Calculated properties

HSE run on vacant oxygen site near the boundary between the Al₂O₃ overlayer and indium-terminated InP(001), 5.8 Å into the amorphous Al2O3 from interface 2, the lower cation-terminated (001) face of InP against Al2O3, at a site bonded to 3 Al (remark: one site in one model; this method missed its lab check; includes rebonding) finished: Franck–Condon (vertical) charge transition level, 0 → +1, above the InP valence band edge = -0.17 eV, E_relax after vertical transition (0 → +1) = 1.31 eV, ΔQ = (Σ mi ΔR_i²)^½ between charge states +1 and 0 = 3.8 amu^½ Å
HSE run on an In dangling bond (backed by two P and one O) near the interface of HfO2 on In-terminated InP(001), 1.0 Å into the InP from interface 2, the lower cation-terminated (001) face of InP against HfO2 (remark: one site in one model; one charge is only metastable; the carrier is trapped on other atoms nearby; a charge may be bound only by the small cell; this method failed its lab check on Si and SiC) finished: Franck–Condon (vertical) charge transition level, 0 → +1, above the InP valence band edge = 1.38 eV, E_relax after vertical transition (0 → +1) = 0.50 eV, ΔQ = (Σ mi ΔR_i²)^½ between charge states +1 and 0 = 5.3 amu^½ Å